Calculated properties

| compound | space group | system | functional | remark | result |
|---|---|---|---|---|---|
| Zn4OTe3 | P-43m | under biaxial strain of +1.5% in the (001) plane | GGA-PBEsol | - | energy relative to the unstrained structure 1.669 meV atom⁻¹; mean in-plane stress (negative in compression) 0.874 GPa |
| Pb2Tl2S3 | C2/m | under biaxial strain of +2% in the (001) plane | rVV10 | - | energy relative to the unstrained structure 4.459 meV atom⁻¹; mean in-plane stress (negative in compression) 1.229 GPa |
| Sc2CS | R3m | under biaxial strain of -1% in the (0001) plane | vdW-DF | - | energy relative to the unstrained structure 2.855 meV atom⁻¹; mean in-plane stress (negative in compression) -2.908 GPa |
| MgZnSe2 | R3m | -1.2% biaxial strain in the (0001) plane | r²SCAN | - | energy relative to the unstrained structure 2.507 meV atom⁻¹; mean in-plane stress (negative in compression) -1.336 GPa |
| chalcopyrite AlCuTe2 | - | under biaxial strain of -0.8% in the (001) plane | GGA-PBEsol | - | energy relative to the unstrained structure 0.773 meV atom⁻¹; mean in-plane stress (negative in compression) -0.582 GPa |
| Al2InN3 | P3m1 | ε_[0001] = +1.5%, uniaxial | MACE-MPA-0 (machine-learned potential) | - | energy relative to the unstrained structure 2.923 meV atom⁻¹; uniaxial stress (+ tensile, − compressive) 5.142 GPa |
| ramsdellite TiO2 | Pnma | -1.2% biaxial strain in the (100) plane | GFN1-xTB (tight binding) | - | energy relative to the unstrained structure 2.180 meV atom⁻¹; mean in-plane stress (negative in compression) -2.985 GPa |
| α-Ga2O3 | R-3c | +3% uniaxial strain along [1-100] | PET-OMat-S (machine-learned potential) | - | energy relative to the unstrained structure 6.711 meV atom⁻¹; uniaxial stress (+ tensile, − compressive) 6.955 GPa |
| In3Ga2P4As | Imm2 | -1% biaxial strain in the (001) plane | r2SCAN+rVV10 | - | energy relative to the unstrained structure 1.623 meV atom⁻¹; mean in-plane stress (negative in compression) -1.110 GPa |
| Ta2O5 | Cmmm | +2.4% shear deformation between [100] and [010] | PET-MAD-S 1.6+D3(BJ) (machine-learned potential) | - | energy relative to the unstrained structure 0.304 meV atom⁻¹; shear stress component 0.289 GPa |
| AlAgSiSe4 | I-4 | ε_[001] = +2%, uniaxial | GGA-PBEsol | - | energy relative to the unstrained structure 0.911 meV atom⁻¹; uniaxial stress (+ tensile, − compressive) 0.636 GPa |
| LaFBr2 | P63/mmc | ε_[11-20] = -1.5%, uniaxial | PBEsol+D3(BJ) | doubtful: it relaxed to a cell whose proportions differ from the given one's by over 8% | energy relative to the unstrained structure 1.452 meV atom⁻¹; uniaxial stress (+ tensile, − compressive) -1.331 GPa |
| GeSi10C | P3m1 | -3% biaxial (0001) strain at constant perpendicular cell length | SOGGA | - | energy relative to the unstrained structure 25.42 meV atom⁻¹; mean in-plane stress (negative in compression) -7.544 GPa |
| Ag5Sn | P-62m | +2% biaxial strain in the (0001) plane, other dimensions held | r2SCAN+D3(BJ) | doubtful | energy relative to the unstrained structure 9.912 meV atom⁻¹ |
| Ba5P4 | Cmce | under biaxial strain of +1.5% in the (001) plane | r²SCAN | - | energy relative to the unstrained structure 3.594 meV atom⁻¹; mean in-plane stress (negative in compression) 1.142 GPa |
| ZrHf2S2Se4 | C2/m | under biaxial strain of -3% in the (001) plane | PET-OMat-S+D3(BJ) (machine-learned potential) | - | energy relative to the unstrained structure 11.45 meV atom⁻¹; mean in-plane stress (negative in compression) -2.762 GPa |